Computed values

The (010) surface of SrZn2Si2 in Imm2 (8.9 Å film) was studied in DFT (PBEsol) (remark: doubtful), where its average DOS within approximately ±0.2 eV of the Fermi level equals 0.353 states/eV per atom.

The (100) surface of Li2AgCd in F-43m (11.4 Å film) was studied in PET-OMAD-S (machine-learned potential), where its specific surface energy equals 0.73 J m-2.